Calculated properties

At the DFT (r2SCAN) level, the K2Na7Sb3 (0001) surface (P6_3/mmc) shows a surface energy of 0.14 J/m².
According to DFT (r2SCAN), the NbW2CoB3 (131) surface (Cmcm) has a surface energy of 3.43 J/m².
At the DFT (r2SCAN) level, the (101) surface of CeCoB4 (P4/mmm) shows a work function of 3.46 eV.
According to r2SCAN+U, ordered Sr0.25Ca0.75CrO2 (P4/mmm) has a largest atomic moment of 2.76 μB, a magnetisation of 0.00 T and a lead of parallel spins over the best other order of -346 meV per magnetic atom.
According to r2SCAN+U, NaNiCoVO6 (C2) has a magnetic moment of 0.30 μB per atom.
According to DFT (r2SCAN), Bi4Se5 (P2_1/m) has a formation energy of -0.39 eV per atom.
According to DFT (r2SCAN), ScAg2Sn (P3m1) has a magnetic moment of 0.00 μB per atom.
According to DFT (r2SCAN), Li2SrCr2Se5 (P6_3/mmc) (remark: the magnetic order is undecided) has a magnetic moment of 0.63 μB per atom.